Calculated properties

According to r²SCAN+rVV10, Hf0.5Zr0.5O2 in the tetragonal P42/nmc structure with Sr replacing 3.12% of the cations, charge-balanced by vacancies on 1.56% of the O sites (film constrained in plane to the (001) net of the polar phase, biaxially strained by -2%, own lowest-energy orientation, alloy modeled by one Zr16Hf15SrO63 SQS) (remark: not checked against measurements) has a shortest edge of the pseudocubic cell of 4.945 Å, a middle edge of the pseudocubic cell of 5.156 Å and a longest edge of the pseudocubic cell of 5.214 Å.
At the RPBE//rev-vdW-DF2 level, the reaction SiClCH2CHCH2* → SiCH2CHCH2* + Cl* on Si-terminated MnP-type RhSi(011) (axes b < a < c) shows an activation barrier from the adsorbed reactant of 0.09 eV.
At the B2GP-PLYP-D3(BJ)//ωB97X-D3(BJ) level, the gas-phase dissociative ionization e⁻ + SiCl3(NH3) → SiCl2(NH3)⁺ + Cl + 2 e⁻ (remark: not checked against measurements) shows a thermochemical threshold energy at 0 K of 9.95 eV.
According to optB88-vdW//rev-vdW-DF2, CH3CCH adsorbed on N-terminated ε-TaN(10-11) (remark: the same calculation in rev-vdW-DF2 missed its lab check on binding energies) has a harmonic free energy of adsorption at 10 Pa (200 °C) of -2.16 eV, a harmonic free energy of adsorption at 10 Pa (300 °C) of -1.89 eV and a harmonic free energy of adsorption at 10 Pa (400 °C) of -1.61 eV.